DFT results

[MS1] Ag₃Cu in P4/mmm, (110) face, d_slab = 8.0 Å (remark: doubtful: it includes the strain energy of another functional's geometry): E_surf = 1.04 J/m^2
[optB88-vdW] Mg2GaSbN4 in Pmc21 (remark: doubtful: it includes the strain energy of another functional's geometry): formation energy per atom = -0.60 eV/atom
[HSE06] SrMgPdGe₂ in I4̄m2, (100) face, d_slab = 8.6 Å (remark: doubtful: it includes the strain energy of another functional's geometry): E_surf = 0.99 J/m^2
[r2SCAN] Ca₂Pd₃Sb₄ in I4/mmm: N(E) within ~0.4 eV of E_F = 0.379 states/eV per atom
[PBEsol] Fe₅As in Cmmm: net spin moment = 1.63 Bohr magnetons per atom
[r2SCAN+D3(BJ)-ATM] Y2TiPd9 in P4/mmm, neutral Pd vacancy (site 4 of 4), 24-atom cell, from the pure elements: energy of formation = 1.91 eV
[PBEsol] L21 ScNi₂Al, (110) face, d_slab = 8.5 Å: work function Φ = 3.93 eV
[r2SCAN+SOC] Zr₆PtGe₂ in P31m, neutral missing Zr atom (4-fold site), 27-site supercell: N(E) within ~0.4 eV of E_F = 0.880 states/eV per atom
[PBEsol] Li3MnO4 in Pmn21: theoretical E_LUMO − E_HOMO = 1.183 eV
[r2SCAN] CrPd₃Au in C2/c (remark: not the ground state): lattice parameter along the a axis = 4.793 angstrom, unit cell dimension b = 14.10 angstrom, lattice parameter c = 4.784 angstrom, D_calc = 12.24 g/cm^3, mean nearest-neighbour (NN) spacing = 2.760 angstrom, lattice angle β of the conventional cell = 107.5 °
[TASK] Hf₄Co₇Ge₃Si₃ in R3m: N(E) within ~0.4 eV of E_F = 0.440 states/eV per atom
[r2SCAN+rVV10] Mo₃Ti₂S₅Se₅ in Cm: atomic volume = 20.3 Å³/atom
[PET-OMat-S (machine-learned potential)] Hf₂MnIr in P4/mmm: G_Hill = 84.19 GPa, Young's modulus (Voigt–Reuss–Hill average) = 219.4 GPa, c11 = 296.3 GPa, c12 = 133.0 GPa, c13 = 116.0 GPa, c33 = 349.6 GPa
[mBEEF] ordered Rb₀.₅K₀.₅ScS₂ in P6̄m2, neutral missing S atom (site 1 of 2), 32-site supercell: total spin moment per cell = 0.000 μB, largest local magnetic moment (spin contribution) = 0.000 μB
[PBEsol] Mn₂Fe₂Co in R3m, (112̄0) face, d_slab = 3.6 Å (remark: doubtful): net spin moment = 1.08 Bohr magnetons per atom
[r2SCAN] Rh3CuAl2 in P4/mmm, Sn substituting for Al, 1 in 8: N(E) within ~0.4 eV of E_F = 0.481 states/eV per atom